We ran transition-state theory on optB88-vdW//r2SCAN+rVV10 on the reaction Et2S → C4H9S* + H* (by C-H scission; Et2S = diethyl sulfide) on bare Cu(111) (0.88 nm² cell, gas at 10 Pa) (remark: r2SCAN+rVV10 missed its lab check on sticking probabilities; assumes that the H is carried off) and found that its log10 of the net rate per site in s⁻¹, ignoring competing reactions (150 °C) is -5.0, its log10 of the net rate per site in s⁻¹, ignoring competing reactions (250 °C) is -4.0, its log10 of the net rate per site in s⁻¹, ignoring competing reactions (350 °C) is -3.2 and its log10 of the net rate per site in s⁻¹, ignoring competing reactions (450 °C) is -2.7.

When the reaction HfCpCl3 → Hf(C5H5)Cl2* + Cl* (HfCpCl3 = trichloro(cyclopentadienyl)hafnium) at a full inhibitor layer of aniline (bound by aniline → C6H6N* + ½ H2; 2.0 per nm²), less one molecule per cell, on bare W(110) slab (at a gas pressure of 10 Pa, in a 1.48 nm² simulation cell) is calculated with transition-state theory on rev-vdW-DF2//r2SCAN+rVV10 (remark: not checked against measurements; an upper limit; with estimated vibrations), the log10 of the net rate per site in s⁻¹, ignoring competing reactions (150 °C) is 4.1, the log10 of the net rate per site in s⁻¹, ignoring competing reactions (250 °C) is 4.1 and the log10 of the net rate per site in s⁻¹, ignoring competing reactions (350 °C) is 3.9.

When the reaction H2 → H* + H* (opening one of the surface's Si-Si bonds) on Si(100) (2×1) reconstructed surface with every dimer atom capped by one H (at a gas pressure of 10 Pa, in a 1.18 nm² simulation cell) is calculated with transition-state theory on optB88-vdW//r2SCAN+rVV10 (remark: r2SCAN+rVV10 missed its lab check on barriers), the log10 of the net rate per site in s⁻¹, ignoring competing reactions (150 °C) is -26.2, the log10 of the net rate per site in s⁻¹, ignoring competing reactions (250 °C) is -20.5, the log10 of the net rate per site in s⁻¹, ignoring competing reactions (350 °C) is -16.7 and the log10 of the net rate per site in s⁻¹, ignoring competing reactions (450 °C) is -14.0.

When the reaction O-H* + HfCp2Me2 → O-Hf(C5H5)Me2* + CpH (HfCp2Me2 = bis(cyclopentadienyl)dimethylhafnium) at a full inhibitor layer of aniline (bound by aniline + OH* → C6H6N* + H2O; 4.2 per nm²), less one molecule per cell, on amorphous HfO2 with 6.7×10¹⁴ OH/cm² (at a gas pressure of 10 Pa, in a 1.19 nm² simulation cell) is calculated with transition-state theory on ωB97M-V//r2SCAN+rVV10 (remark: not checked against measurements; a surface atom is drawn up, over an unknown barrier; an unconfirmed saddle; one patch of a glass that a learned potential made; with estimated vibrations), the log10 of the net rate per site in s⁻¹, ignoring competing reactions (150 °C) is -27.4, the log10 of the net rate per site in s⁻¹, ignoring competing reactions (250 °C) is -22.7 and the log10 of the net rate per site in s⁻¹, ignoring competing reactions (350 °C) is -19.4.

We ran transition-state theory on rev-vdW-DF2//r2SCAN+rVV10 on the reaction Hf(NMe2)4 → C8H23HfN4* + H* (by C-H scission; Hf(NMe2)4 = tetrakis(dimethylamido)hafnium) at a full inhibitor layer of 3-hexyne (bound by hexyne → C6H9* + H*; 2.6 per nm²) on clean (001) surface of C54-TiSi2 (at a gas pressure of 10 Pa, in a 1.57 nm² simulation cell) (remark: not checked against measurements; a product has no bond to the surface, and might desorb; assumes that the H is carried off; the slab has a lower form; with estimated vibrations) and found that its log10 of the net rate per site in s⁻¹, ignoring competing reactions (150 °C) is -20.5, its log10 of the net rate per site in s⁻¹, ignoring competing reactions (250 °C) is -17.9 and its log10 of the net rate per site in s⁻¹, ignoring competing reactions (350 °C) is -16.2.

We ran transition-state theory on r2SCAN+rVV10 on the reaction WF6 → WF5* + F* at a full inhibitor layer of aniline (bound by aniline + OH* → C6H6N* + H2O; 4.5 per nm²), less one molecule per cell, on amorphous Al2O3 with 7.2×10¹⁴ OH/cm² (at a gas pressure of 10 Pa, in a 1.11 nm² simulation cell) (remark: not checked against measurements; an unconfirmed saddle; one patch of a glass that a learned potential made; the product can fall back, so it assumes a further step that takes 1 s; the slab has a lower form; with estimated vibrations) and found that its log10 of the net rate per site in s⁻¹, ignoring competing reactions (250 °C) is -10.0, its log10 of the net rate per site in s⁻¹, ignoring competing reactions (400 °C) is -10.4 and its log10 of the net rate per site in s⁻¹, ignoring competing reactions (550 °C) is -10.9.

When the reaction OH* + HCOOH → O2CH* + H2O on methyl-functionalized amorphous SiO2 (model of SiOCH) with 2.8 Si-CH3/nm² and 1.4 OH/nm² (at a gas pressure of 10 Pa, in a 1.45 nm² simulation cell) is calculated with transition-state theory on optB88-vdW//r2SCAN+rVV10 (remark: r2SCAN+rVV10 missed its lab check on sticking probabilities; one patch of a glass that a learned potential made; the saddle covers only part of the step; the slab may have a lower form), the log10 of the net rate per site in s⁻¹, ignoring competing reactions (150 °C) is -3.1, the log10 of the net rate per site in s⁻¹, ignoring competing reactions (250 °C) is -2.7, the log10 of the net rate per site in s⁻¹, ignoring competing reactions (350 °C) is -2.4 and the log10 of the net rate per site in s⁻¹, ignoring competing reactions (450 °C) is -2.1.

We ran transition-state theory on ωB97M-V//r2SCAN+rVV10 on the reaction C2H3O2* + H2O → AcOH + OH* at a full inhibitor layer of acetic acid (bound by AcOH + NH2* → C2H3O2* + NH3; 4.3 per nm²) on NH2/NH-terminated amorphous Si3N4 (4.3 NH2/nm², 4.3 NH/nm²) (at a gas pressure of 10 Pa, in a 1.16 nm² simulation cell) (remark: r2SCAN+rVV10 missed its lab check on layers' densities and losses; its edge-sharing tetrahedra may be unusually reactive; one patch of a glass that a learned potential made; the loss may only thin the layer; the saddle covers only part of the step; the slab has a lower form; the top comes before the co-reactant splits) and found that its log10 of the net rate per site in s⁻¹, ignoring competing reactions (150 °C) is -5.0, its log10 of the net rate per site in s⁻¹, ignoring competing reactions (250 °C) is -4.1, its log10 of the net rate per site in s⁻¹, ignoring competing reactions (350 °C) is -3.5 and its log10 of the net rate per site in s⁻¹, ignoring competing reactions (450 °C) is -3.0.

When the reaction C2H5O* → C2H4O + H* at a full inhibitor layer of ethanol (bound by EtOH + OH* → C2H5O* + H2O; 3.4 per nm²) on OH-terminated a-MoO3 (4.1 OH/nm²) as a model for molybdenum native oxide (slab cell with a surface area of 1.46 nm²) is calculated with transition-state theory on r2SCAN+rVV10 (remark: this method missed its lab check on layers' densities and losses; an upper limit; from a constrained structure, not a true saddle; one patch of a glass that a learned potential made; the loss may only thin the layer; with estimated vibrations), the log10 of the net rate per site in s⁻¹, ignoring competing reactions (150 °C) is -0.4, the log10 of the net rate per site in s⁻¹, ignoring competing reactions (250 °C) is 2.2, the log10 of the net rate per site in s⁻¹, ignoring competing reactions (350 °C) is 4.1 and the log10 of the net rate per site in s⁻¹, ignoring competing reactions (450 °C) is 5.4.

When the reaction [C4H10O3P]* + MoCl5 → Cl* + [C4H10O3P]MoCl4* at a full inhibitor layer of butylphosphonic acid (bound by BuPO3H2 → PC4H10O3* + ½ H2; 5.7 per nm²), less one molecule per cell, on bare Ru(0001) slab (at a gas pressure of 10 Pa, in a 1.57 nm² simulation cell) is calculated with transition-state theory on optB88-vdW//r2SCAN+rVV10 (remark: not checked against measurements; each molecule is taken to wait as the bound ion; from a constrained structure, not a true saddle; includes a rearrangement of the surface; other bonds change too; the adsorbed precursor is ionized, so this holds only at about one per cell; the reference layer relaxed to a lower form; the top may be a constrained point on the way into the layer; with estimated vibrations), the log10 of the net rate per site in s⁻¹, ignoring competing reactions (250 °C) is 0.9, the log10 of the net rate per site in s⁻¹, ignoring competing reactions (400 °C) is 3.2 and the log10 of the net rate per site in s⁻¹, ignoring competing reactions (550 °C) is 3.1.

We ran transition-state theory on optB88-vdW//r2SCAN+rVV10 on the reaction MoO2Cl2 → MoO2Cl* + Cl* at a full inhibitor layer of 3-hexyne (bound by hexyne → C6H9* + ½ H2; 2.8 per nm²), less one molecule per cell, on bare TiN(100) surface (at a gas pressure of 10 Pa, in a 1.78 nm² simulation cell) (remark: not checked against measurements; its electronic state is in doubt; the product can fall back, so it assumes a further step that takes 1 s; with estimated vibrations) and found that its log10 of the net rate per site in s⁻¹, ignoring competing reactions (250 °C) is -5.6, its log10 of the net rate per site in s⁻¹, ignoring competing reactions (400 °C) is -4.1 and its log10 of the net rate per site in s⁻¹, ignoring competing reactions (550 °C) is -3.2.

We ran transition-state theory on HSE06-D3(BJ)//r2SCAN+rVV10 on the reaction O-H* + Ru(tmm)(CO)3 → O-Ru(CO)3(tmm·H)* (Ru(tmm)(CO)3 = tricarbonyl(trimethylenemethane)ruthenium) at a full inhibitor layer of acetylacetone (enol) (bound by Hacac + OH* → C5H7O2* + H2O; 2.8 per nm²) on wurtzite CoO(0001) with 5.7 bridging OH per nm² (a model of cobalt's native oxide) (1.40 nm² cell, gas at 10 Pa) (remark: not checked against measurements; from a constrained structure, not a true saddle; other bonds change too; with estimated vibrations) and found that its log10 of the net rate per site in s⁻¹, ignoring competing reactions (150 °C) is -24.9, its log10 of the net rate per site in s⁻¹, ignoring competing reactions (250 °C) is -20.3 and its log10 of the net rate per site in s⁻¹, ignoring competing reactions (350 °C) is -17.1.